{"formula": "rhombohedral TlBS2", "sg": "R-3m, no. 166", "xc": "r²SCAN shifted to the HSE06 gap", "refractive index at long wavelengths": 2.59, "electronic permittivity": 6.71, "refractive index at 589 nm": 2.82, "birefringence at long wavelengths": 0.083, "birefringence at 589 nm": 0.118, "onset of direct absorption at 1 per μm [eV]": 2.65}
{"formula": "BeV2O6", "sg": "C2/c", "xc": "r2SCAN", "electron mass (along c) [m_e]": 1.3, "electron mass (along b) [m_e]": 4.4, "electron mass (normal to the bc plane) [m_e]": 27}
{"formula": "trigonal RbTl3Cr2Cl9", "sg": "P-3m1, no. 164", "xc": "r²SCAN+U+rVV10", "electron density of states mass [m_e]": 1.0, "effective density of conduction states at 300 K [per cm³]": 2.6e+19, "distance to the next conduction band of its spin [eV]": 0.13, "distance to the conduction bottom of the other spin [eV]": 1.74, "hole mass [m_e]": 3.1, "hole density of states mass [m_e]": 2.9}
{"formula": "monoclinic La3Pd7Ge4", "sg": "C2/m, no. 12", "xc": "r2SCAN", "mean Bader charge (La) [e]": 1.56, "mean Bader charge (Pd) [e]": -0.56, "mean Bader charge (Ge) [e]": -0.19}
{"formula": "orthorhombic TaVRhPt", "sg": "Pmmm, no. 47", "xc": "r2SCAN", "nearest neighbours (Ta–Rh) [Å]": 2.75, "nearest neighbours (V–Pt) [Å]": 2.75}
{"formula": "orthorhombic La6Co2Bi", "sg": "Immm, no. 71", "xc": "r2SCAN", "nearest neighbours (La–Co) [Å]": 2.54, "nearest neighbours (La–Bi) [Å]": 3.26}
{"formula": "cubic CaTa2O6 (calcium metatantalate)", "sg": "Fm-3m, no. 225", "xc": "r2SCAN", "field gradient Vzz (Ca) [×10²¹ V/m²]": 0.00, "field gradient Vzz (Ta) [×10²¹ V/m²]": 0.00, "field gradient Vzz (O) [×10²¹ V/m²]": -3.43, "field gradient's asymmetry (O)": 0.33, "quadrupole coupling size (O) [MHz]": 2.12, "highest NQR line (O) [MHz]": 0.624}
{"formula": "tetragonal HfPd6Al", "sg": "P4/mmm, no. 123", "xc": "r2SCAN", "elastic constant (C11) [GPa]": 248, "elastic constant (C12) [GPa]": 164, "elastic constant (C13) [GPa]": 154, "elastic constant (C33) [GPa]": 246, "elastic constant (C44) [GPa]": 106, "elastic constant (C66) [GPa]": 99.4}
{"formula": "orthorhombic RbTb2Ag3Te5", "sg": "Cmcm, no. 63", "xc": "r²SCAN+rVV10", "elastic constant (C11) [GPa]": 75.0, "elastic constant (C12) [GPa]": 32.0, "elastic constant (C13) [GPa]": 17.4, "elastic constant (C22) [GPa]": 53.3, "elastic constant (C23) [GPa]": 19.3, "elastic constant (C33) [GPa]": 72.7}
{"formula": "tetragonal Y5NiIr4", "sg": "P4/mmm, no. 123", "xc": "r2SCAN", "electrons per atom (filled shells, Y 4d)": 2.1, "band centre from the Fermi level (filled shells, Y 4d) [eV]": -2.75, "electrons per atom (filled shells, Ni 3d)": 8.9, "band centre from the Fermi level (filled shells, Ni 3d) [eV]": -1.71, "electrons per atom (filled shells, Ir 5d)": 8.1, "band centre from the Fermi level (filled shells, Ir 5d) [eV]": -2.59}
{"formula": "TiTa2O6", "sg": "P42/mnm", "xc": "r²SCAN+U", "field gradient Vzz (Ti) [×10²¹ V/m²]": -4.97, "field gradient's asymmetry (Ti)": 0.35, "quadrupole coupling size (Ti) [MHz]": 29.7, "highest NQR line (Ti) [MHz]": 6.27, "field gradient Vzz (Ta) [×10²¹ V/m²]": 2.86, "field gradient's asymmetry (Ta)": 0.77}
{"formula": "cubic Cs2KUBr6", "sg": "Fm-3m, no. 225", "xc": "r²SCAN+U", "distance to the next valence band of its spin [eV]": 0.00, "distance to the valence top of the other spin [eV]": 2.63}
{"formula": "tetragonal Zr2NbGa", "sg": "P4/mmm, no. 123", "xc": "r2SCAN", "quadrupole coupling size (Nb) [MHz]": 45.4, "highest NQR line (Nb) [MHz]": 7.56, "field gradient Vzz (Ga) [×10²¹ V/m²]": -4.01, "field gradient's asymmetry (Ga)": 0.00, "quadrupole coupling size (Ga) [MHz]": 16.6, "highest NQR line (Ga) [MHz]": 8.28}
{"formula": "monoclinic Rb2KNaI4", "sg": "P2/m, no. 10", "xc": "r²SCAN+rVV10", "electron density of states mass [m_e]": 0.33, "effective density of conduction states at 300 K [per cm³]": 4.7e+18, "distance to the next conduction band [eV]": 0.77, "hole mass [m_e]": 2.5, "hole density of states mass [m_e]": 4.2, "effective density of valence states at 300 K [per cm³]": 2.1e+20}
{"formula": "monoclinic Ca2CrF6", "sg": "P21/c, no. 14", "xc": "r²SCAN+U", "energy above hull [meV/atom]": 113, "density [g/cm³]": 2.79}
{"formula": "tetragonal PaPt6In", "sg": "P4/mmm, no. 123", "xc": "r2SCAN", "volume [Å³ per atom]": 17}
{"formula": "cubic HfAl7", "sg": "Fm-3m, no. 225", "xc": "r2SCAN", "volume [Å³ per atom]": 17}
{"formula": "tetragonal Ta2Ni9Ag", "sg": "P4/mmm, no. 123", "xc": "r2SCAN", "states at the Fermi level per eV per atom of its element (Ta 5d)": 0.17, "states at the Fermi level per eV per atom of its element (Ni 3d)": 0.22, "states at the Fermi level per eV per atom of its element (Ag 4d)": 0.13}
{"formula": "tetragonal TiTa2Pt", "sg": "P42/mmc, no. 131", "xc": "r2SCAN", "electrons per atom (filled shells, Ti 3d)": 2.9, "band centre from the Fermi level (filled shells, Ti 3d) [eV]": -1.56, "electrons per atom (filled shells, Ta 5d)": 4.1, "band centre from the Fermi level (filled shells, Ta 5d) [eV]": -2.51, "electrons per atom (filled shells, Pt 5d)": 8.7, "band centre from the Fermi level (filled shells, Pt 5d) [eV]": -4.56}
{"formula": "tetragonal Ni6Pd2Pt", "sg": "P42/mnm, no. 136", "xc": "r2SCAN", "sizes of spin moments (with spin-orbit coupling, Ni) [μB]": 0.90, "sizes of spin moments (with spin-orbit coupling, Pd) [μB]": 0.27, "sizes of spin moments (with spin-orbit coupling, Pt) [μB]": 0.31, "net spin moment (with spin-orbit coupling) [μB per formula unit]": 5.75}
{"formula": "orthorhombic Ca5YMg4", "sg": "Pmmm, no. 47", "xc": "r2SCAN", "elastic constant (C44) [GPa]": 27.9, "elastic constant (C55) [GPa]": 27.9, "elastic constant (C66) [GPa]": 24.4}
{"formula": "LaMnFeC2", "sg": "I-4m2", "xc": "r2SCAN", "elastic constant (C11) [GPa]": 279, "elastic constant (C12) [GPa]": 129, "elastic constant (C13) [GPa]": 94.5, "elastic constant (C33) [GPa]": 262, "elastic constant (C44) [GPa]": 59.6, "elastic constant (C66) [GPa]": 161}
{"formula": "orthorhombic ordered TaW0.25Mo0.75", "sg": "Pmmm, no. 47", "xc": "r2SCAN", "nearest neighbours (Ta–Mo) [Å]": 2.78, "nearest neighbours (Ta–W) [Å]": 2.79}
{"formula": "Y4Co3Ga", "sg": "Pmm2", "xc": "r2SCAN", "log moment slope with log volume": 1.48, "hydrostatic bulk modulus [GPa]": 61.6}
{"formula": "orthorhombic Y3RhSe2", "sg": "Immm, no. 71", "xc": "r2SCAN", "elastic constant (C11) [GPa]": 126, "elastic constant (C12) [GPa]": 36.9, "elastic constant (C13) [GPa]": 60.7, "elastic constant (C22) [GPa]": 150, "elastic constant (C23) [GPa]": 45.6, "elastic constant (C33) [GPa]": 122}
{"formula": "tetragonal HfTiPdCu", "sg": "P4mm, no. 99", "xc": "r2SCAN", "elastic constant (C11) [GPa]": 205, "elastic constant (C12) [GPa]": 115, "elastic constant (C13) [GPa]": 122, "elastic constant (C33) [GPa]": 209, "elastic constant (C44) [GPa]": 89.8, "elastic constant (C66) [GPa]": 81.8}
{"formula": "C15 YbPt2", "xc": "r2SCAN", "plasma frequency [eV]": 4.33, "rms Fermi velocity [×10⁵ m/s]": 3.27, "resistivity times mean free path [×10⁻¹⁶ Ω m²]": 9.68}
{"formula": "triclinic GaPO2S2", "sg": "P1, no. 1", "xc": "r2SCAN", "mean Bader charge (Ga) [e]": 1.68, "mean Bader charge (P) [e]": 2.87, "mean Bader charge (O) [e]": -1.47, "mean Bader charge (S) [e]": -0.80}
{"formula": "MoRhPt2", "sg": "Pmm2", "xc": "r2SCAN", "interband ε2 (0.5 eV)": 78, "interband ε2 (0.75 eV)": 62, "interband ε2 (1 eV)": 58, "interband ε2 (1.25 eV)": 54, "interband ε2 (1.5 eV)": 51, "interband ε2 (2 eV)": 47}
{"formula": "rhombohedral MgMn2F6", "sg": "R-3, no. 148", "xc": "r²SCAN+U", "hole mass (in the ab plane) [m_e]": 20}
{"formula": "triclinic Ca2Fe(PO4)2·2H2O", "sg": "P-1, no. 2", "xc": "r²SCAN+U", "nearest neighbours (H–O) [Å]": 0.99, "nearest neighbours (P–O) [Å]": 1.52, "nearest neighbours (Fe–O) [Å]": 2.14, "nearest neighbours (Ca–O) [Å]": 2.32}
{"formula": "Ca2IrB10", "sg": "Pbam", "xc": "r2SCAN", "states at the Fermi level per eV per atom of its element (Ca 3d)": 0.085, "states at the Fermi level per eV per atom of its element (Ir 5d)": 0.36, "states at the Fermi level per eV per atom of its element (B 2p)": 0.15}